Calculated properties

amorphous InGaZnO4, Ga atom (bonded to 4 O; 3.67 Å from the defect) at an O vacancy holding one H (charge -1; as H on metal; the missing O was bonded to 1 In, 1 Ga and 1 Zn; nearest metals In at 1.6 Å, Ga at 1.7 Å, Zn at 2.5 Å, Zn at 2.7 Å and Ga at 3.7 Å) / LAK on r2SCAN geometries (remark: such values missed their lab check; a learned potential made the glass; metals trap two of the electrons, and in HSE06 such forms are almost never as stable as charge +1) / ⁷¹Ga quadrupolar coupling constant C_Q -13.2 MHz
amorphous Ga$_{2}$O$_{3}$ (a-Ga$_{2}$O$_{3}$), Ga atom (bonded to 4 O; to 5 O without the defect; 2.71 Å from the defect) at an O vacancy (charge +2; the missing O was bonded to 3 Ga; nearest metals Ga at 2.3 Å, Ga at 2.4 Å, Ga at 2.7 Å, Ga at 3.0 Å and Ga at 3.3 Å) / LAK on r2SCAN geometries (remark: such values missed their lab check; a learned potential made the glass; the sign means little, as η is near 1) / ⁷¹Ga quadrupolar coupling constant C_Q 38.3 MHz
a-InGaO (In:Ga = 1:2), Ga atom (bonded to 4 O; 3.71 Å from the defect) at interstitial H (charge -1; as H on metal; nearest metals In at 1.8 Å, Ga at 1.9 Å, Ga at 3.2 Å, In at 3.3 Å and Ga at 3.7 Å) / LAK on r2SCAN geometries (remark: such values missed their lab check; a learned potential made the glass; usually not the lowest form at this charge) / ⁷¹Ga quadrupolar coupling constant C_Q 20.8 MHz
amorphous oxide with a metal composition of In:Ga:Zn = 1:2:1, Ga atom (bonded to 4 O at 1.85 to 1.87 Å), defect-free, melt-quenched sample 4 / r2SCAN with semicore states (remark: such values missed their lab check; a learned potential made the glass) / ⁷¹Ga quadrupolar coupling constant C_Q 9.4 MHz